Computed values

Zn2Ga (space group No. 139), neutral zinc on the gallium site, 27-atom cell by r²SCAN → density of states within about 0.4 eV of the Fermi level 0.219 states/eV per atom
ScTe (space group No. 194), substitutional niobium impurity at the scandium site, 1 in 16 by HSE06 → substitution energy 2.2 eV
Sr3As2 (space group No. 12), substitutional germanium impurity at the arsenic site, 1 in 14 by r²SCAN → lattice constant a 7.600 Å, lattice constant b 14.51 Å, lattice constant c 4.641 Å, mean distance from the doped site to its 6 nearest neighbours 3.195 Å, change in volume per atom 0.325 %
CaCo4In6 (space group No. 121) by HSE06 (remark: doubtful: it includes the strain energy of another functional's geometry) → formation energy -0.1 eV/atom
(110) B2 BeCu surface, 3.8 Å film by HSE06 → theoretical band gap 0.0 eV
(110) Ti3MoRh2 surface (space group No. 123), 6.6 Å film by vdW-DF3-opt1 → work function 4.5 eV
(100) MgPtGa3 surface (space group No. 107), 3.8 Å film by PBEsol → density of states within about 0.2 eV of the Fermi level 0.478 states/eV per atom
SrZnBiH (space group No. 156) by PBEsol → bulk modulus 43 GPa
Hf3S4Te2 (space group No. 164), neutral hydrogen interstitial defect, 36-atom cell by r²SCAN → density of states within about 0.4 eV of the Fermi level 0.235 states/eV per atom
InGa4As2Sb3 (space group No. 160), substitutional phosphorus impurity at the antimony site (site 3 of 3), 1 in 9 by SOGGA11 (remark: doubtful: it includes the strain energy of another functional's geometry) → substitution energy -0.6 eV
Zn4C4PN7 (space group No. 1) by PET-OMAD-S (machine-learned potential) → transverse speed of sound in a polycrystal 2.419 km/s, elastic Debye temperature 336.6 K
6R-TaSe2, substitutional phosphorus impurity at the selenium site (site 1 of 4), 1 in 16 by r2SCAN+D3(BJ) (remark: doubtful: the cells may differ in a second way, such as a distortion that only some of them made, so their differences needn't come from the stated change) → density of states within about 0.4 eV of the Fermi level 0.488 states/eV per atom
CrSCl (space group No. 59), free-standing 2D crystal, 1 layer by r²SCAN → electron affinity 5.8 eV
(11-20) Ga3B2P3Sb2 surface (space group No. 160), 5.6 Å film by PBEsol → theoretical band gap 0.2 eV
Zr3AgZn2 (space group No. 123), substitutional niobium impurity at the zirconium site (13-fold site), 1 in 12 by WC → density of states within about 0.4 eV of the Fermi level 0.890 states/eV per atom
TaMn2S6 (space group C2/m), sheet, 1 layer by v2-sregTM → work function 5.4 eV